First-principles data

| Compound | Symmetry | System | Theory | Result |
|---|---|---|---|---|
| trigonal SbAuPdSn | P3m1 | - | DFT-PBEsol | resistivity–mean free path product in the basal plane 10.28 10⁻¹⁶ Ω m²; ρ × λ parallel to the c axis 15.52 10⁻¹⁶ Ω m² |
| 3R-CaSi$_{2}$ | R-3m | - | DFT-PBEsol | resistivity–mean free path product in the basal plane 39.11 10⁻¹⁶ Ω m²; ρ × λ parallel to the c axis 35.10 10⁻¹⁶ Ω m² |
| RhPt2 | P-3m1 | - | DFT-PBEsol | resistivity–mean free path product in the basal plane 3.474 10⁻¹⁶ Ω m²; ρ × λ parallel to the c axis 3.723 10⁻¹⁶ Ω m² |
| tetragonal ordered Hf$_{0.5}$Zr$_{0.5}$C | P4/mmm | - | DFT-PBE | resistivity–mean free path product in the basal plane 31.89 10⁻¹⁶ Ω m²; ρ × λ parallel to the c axis 28.74 10⁻¹⁶ Ω m²; isotropic Poisson ratio (VRH) 0.202; polycrystalline P-wave velocity 6.953 km s⁻¹; transverse acoustic velocity v$_{T}$ in polycrystalline form 4.248 km s⁻¹; Debye temperature (elastic) 597.0 K |
| tetragonal RuNiGe$_{2}$ | P4/mmm | - | DFT-PBEsol | resistivity–mean free path product in the basal plane 9.834 10⁻¹⁶ Ω m²; ρ × λ parallel to the c axis 13.77 10⁻¹⁶ Ω m² |
| tetragonal NiAl$_{3}$ | I4/mmm | - | DFT-PBE | resistivity–mean free path product in the basal plane 7.116 10⁻¹⁶ Ω m²; ρ × λ parallel to the c axis 7.638 10⁻¹⁶ Ω m² |
| hexagonal MgPb | P6$_{3}$/mmc | lattice parameters set to PtPb values | DFT-PBEsol | resistivity–mean free path product in the basal plane 9.823 10⁻¹⁶ Ω m²; ρ × λ parallel to the c axis 9.166 10⁻¹⁶ Ω m² |
| tetragonal Pt$_{2}$Si | I4/mmm | - | DFT-PBE | resistivity–mean free path product in the basal plane 17.58 10⁻¹⁶ Ω m²; ρ × λ parallel to the c axis 6.525 10⁻¹⁶ Ω m² |
| rhombohedral RuNi | R-3m | - | DFT-PBEsol | resistivity–mean free path product in the basal plane 4.142 10⁻¹⁶ Ω m²; ρ × λ parallel to the c axis 6.499 10⁻¹⁶ Ω m² |
| tetragonal Hf$_{2}$Pd | I4/mmm | - | DFT-PBEsol | resistivity–mean free path product in the basal plane 12.08 10⁻¹⁶ Ω m²; ρ × λ parallel to the c axis 12.15 10⁻¹⁶ Ω m² |
| tetragonal Ta$_{2}$NbC$_{3}$ | I4/mmm | - | DFT-PBEsol | resistivity–mean free path product in the basal plane 6.930 10⁻¹⁶ Ω m²; ρ × λ parallel to the c axis 20.57 10⁻¹⁶ Ω m²; isotropic Poisson ratio (VRH) 0.234; polycrystalline P-wave velocity 7.117 km s⁻¹; transverse acoustic velocity v$_{T}$ in polycrystalline form 4.192 km s⁻¹; Debye temperature (elastic) 622.3 K |
| NbZrC2 | R-3m | - | DFT-PBE | resistivity–mean free path product in the basal plane 11.62 10⁻¹⁶ Ω m²; ρ × λ parallel to the c axis 9.963 10⁻¹⁶ Ω m² |